When the EI fragmentation CHF<sub>2</sub>CH<sub>2</sub> + e⁻ → [CH<sub>2</sub>]⁺ + CHF<sub>2</sub> + 2e⁻ (gas phase) (parent molecule: 2,2-difluoroethyl radical) is calculated with ωB97M-V//ωB97X-D3(BJ) (remark: not checked against measurements), the reaction threshold energy from thermochemistry at 0 K is 14.69 eV.
When a Si atom (in C3H9Si; bonded to 3 C, and to Si of the surface) of the adsorbed product of the step SiMe3(NMe2) → SiMe3* + NMe2* on Si(100)-p(2×2) (clean, buckled dimers) (areal coverage of 0.85 per square nanometer) is calculated with PBEsol ΔSCF on r2SCAN+rVV10 geometries (remark: not checked against measurements; the product may have lower forms), the Si 2p3/2 binding energy shift with respect to Si bound to one N and 3 C in gaseous (dimethylamino)trimethylsilane is -0.93 eV.
When C2H4 adsorbed on Ru(10-15) is calculated with rev-vdW-DF2 (remark: this method missed its lab check), the adsorption energy E<sub>ads</sub> (negative = bound) is -1.78 eV and the formation energy w.r.t. CH<sub>4</sub>(g) + H<sub>2</sub>(g) is 0.58 eV.
When the reaction N-SiH3* + N → N-SiH2* + NH (hydrogen abstraction by a radical; following N-H* + SiH3(NiPr2) → N-SiH3* + HNiPr2; the grafted Si is bonded to one NH of the surface) on β-Si3N4(0001) with 6.0 NH2 and 6.0 NH per nm² (1.50 nm² cell) is calculated with transition-state theory on HSE06-D3(BJ)//r2SCAN+rVV10 (remark: not checked against measurements), the log10 of the reaction rate per free site (s⁻¹) from the gas phase at 1 Torr and 100 °C is 1.7, the log10 of the reaction rate per free site (s⁻¹) from the gas phase at 1 Torr and 200 °C is 2.3, the log10 of the reaction rate per free site (s⁻¹) from the gas phase at 1 Torr and 300 °C is 2.8 and the log10 of the reaction rate per free site (s⁻¹) from the gas phase at 1 Torr and 400 °C is 3.2.
We ran PBE0-D3(BJ)//ωB97X-D3(BJ) on gaseous SiOF(OH) (name: fluoro(hydroxo)oxosilicon) (remark: not checked against measurements) and found that its vertical IE is 11.47 eV, its IE_ad is 10.84 eV, its VEA is 0.32 eV, its EA_adiab is 1.14 eV and its vertical detachment energy of the anion is 2.43 eV.
When a C atom (bonded to 3 H and C; one of 2 alike) of intact adsorbed acetylacetone (enol) on hydroxyl-covered monoclinic ZrO<sub>2</sub>(-111) with a bridging OH density of 4.5 × 10¹⁴ cm⁻² (areal coverage of 0.75 per square nanometer) is calculated with r2SCAN on r2SCAN+rVV10 geometries (remark: at best metastable, as a reacted form is lower; a bond of the surface opens), the ground-state Bader charge of C is 0.01 e, the Bader charge of C with the core hole (hole charge included) is -1.08 e, the Bader electrons gained by the adsorbate upon core-hole creation (overestimates the charge transfer) is 0.17 and the range of initial-state C 1s core-level shifts among like atoms (max − min) is 0.29 eV.
When an In atom (bonded to 5 O; 2.68 Å from the defect) at interstitial H (charge -1; as a hydroxyl; nearest metals Zn at 2.5 Å, Ga at 2.5 Å, In at 2.6 Å, In at 2.7 Å and Zn at 3.0 Å) in underdense amorphous InGaZnO<sub>4</sub> of density 5.24 g/cm³ is calculated with HSE06 on r2SCAN geometries (remark: such values missed their lab check, which had only other elements; a learned potential made the glass; metals trap two of the electrons, and in HSE06 such forms are almost never as stable as charge +1; includes a lasting rearrangement of the glass), the nuclear quadrupole interaction constant C_Q(¹¹⁵In) is -304 MHz.
When the gas-phase reaction GaMe3(NH2Me) → GaMe3 + MeNH2 is calculated with PBE0-D3(BJ), the Ga-N bond distance to the departing ligand in the reactant complex is 2.171 angstrom, the total bond order to the leaving ligand (Wiberg-Mayer analysis) is 0.39, the relaxed force constant of the cleaved bond, before cleavage is 74 N/m, the q<sub>Bader</sub>(leaving ligand) in the reactant is 0.11 e and the D<sub>e</sub> (frozen fragment geometries) is 101 kJ/mol.